Calculated properties

We ran r2SCAN + SOC on mobile holes (h⁺) in GeTa$_{2}$O$_{6}$ (space group Cc) and found that its peak thermoelectric power factor per relaxation time at 300 K is 9.0 ×10¹⁰ W/(m K² s), its peak thermoelectric power factor per relaxation time at 600 K is 14 ×10¹⁰ W/(m K² s) and its peak thermoelectric power factor per relaxation time at 900 K is 16 ×10¹⁰ W/(m K² s).
When Na$_{2}$BeB$_{2}$O$_{5}$ (space group C2/c) is calculated with HSE06, the high-frequency dielectric constant ε$_{∞}$ is 2.36, the real part of the refractive index is 1.53, the birefringence magnitude is 0.106, the sub-bandgap reflectance is 0.045 and the α$_{el}$ is 7.63 Å³ per formula unit.